formula; symmetry; system; method; work function [eV]
Mg2Y; I41/amd; (001) surface, 13.8 Å film; LDA; 3.2
monoclinic Y5ZrSb6; #12; (010) facet, 19.3 Å film; rev-vdW-DF2; 3.8
hexagonal Y3PdZn3Si2; #189; (10-10) facet, 5.9 Å film; PBEsol; 3.1
monoclinic Sc6Ge2PTe3; #12; (010) facet, 11.8 Å film; r2SCAN; 4.0
orthorhombic ScZr2P; #63; (001) facet, 12.5 Å film; r2SCAN+SOC; 3.3
Mg4PtPdGe2; -; thin film exposing the (11-20) face, about 9 Å thick, with Cd for the outermost Mg; PBEsol; 4.4
Ni3Si4; C2/m; (001) surface, 4.5 Å film; HISS; 4.5
orthorhombic Ag2SbTe2Se; #36; (010) facet, 10.8 Å film; HSE06; 5.0
tetragonal TiTaWRu; #99; (110) facet, 4.4 Å film; mTASK; 4.0
tetragonal CoPd2; #139; (001) facet, 5.5 Å film; PBEsol; 4.9
tetragonal Fe7Ir; #139; (100) facet, 4.0 Å film; PBEsol+SOC; 4.8
tetragonal Nb3Al2; #127; (100) facet, 13.9 Å film; HSE12s; 4.2